r2SCAN meta-GGA run on Σ5 (210)[001] symmetric tilt coincidence-site-lattice boundary in CsCl-type RuAl with Co occupying the Ru site, substituting on the most compressed Ru site, one solute atom per 1.19 nm² (remark: not checked against measurements) finished: ΔE_seg from a substitutional site in bulk RuAl (negative = attractive) = -0.03 eV